Calculated properties

| Formula | Method | Activation barrier from the adsorbed reactant [eV] |
|---|---|---|
| splitting of CCHCCCH(C)O* into co-products CCHCC* and CCHO* on the (10$\bar{1}$5) face of ruthenium | RPBE//rev-vdW-DF2 | 0.53 |